DFT results

oxygen interstitial in low-density a-InGaZnO4 with a density of 4.75 g cm⁻³, at a site where it rests at charge 0 as a peroxide ion, with O bonded to Ga at 1.84 Å, and O bonded to Zn at 1.90 Å, In at 2.18 Å | HSE06 (relaxed in HSE06) (remark: a learned potential made the glass; not checked against measurements, and a related check on crystals missed; the RPA puts such levels lower in energy; one site in one model) | transition level below conduction band (0/-2): 0.96 eV